{"compound": "RbZnInAs2", "space_group": "C2/m", "system": "Cd substituting for Zn, 1 in 6", "method": "N12", "remark": "doubtful: it includes the strain energy of another functional's geometry", "substitution energy E_sub [eV]": 0.2}
{"compound": "Ca3RuO6", "space_group": "R-3", "system": "neutral Cu interstitial, 40-atom cell", "method": "r²SCAN", "maximum change in position of a host atom [angstrom]": 0.397}